1. polar orthorhombic (Pca21) Hf0.5Zr0.5O2 with Y on 6.25% of the cation sites and compensating vacancies on 1.56% of the O sites, (111) film at -1% biaxial strain, one quasi-random Hf15Zr15Y2O63 cell, uniform polarization reversal with the polar and spacer layers swapping roles: DFT-LDA (remark: the same calculation in r2SCAN+rVV10 missed its lab check; real films switch at far lower fields) intrinsic coercive field from the maximum slope of the switching path, forward 9.2 MV/cm, intrinsic Ec from the steepest slope of the path (backward) 7.6 MV/cm